Simulation summary

r2SCAN with semicore states predicts that an O atom (bonded to 1 In, 1 Ga and 1 Zn at 1.88 to 2.25 Å) in low-density amorphous InGaZnO₄ (4.75 g/cm³) (non-defective cell, melt-quench realization 3) (remark: such values missed their lab check; a learned potential made the glass) has a ¹⁷O NMR quadrupolar coupling parameter C_Q of 3.81 MHz.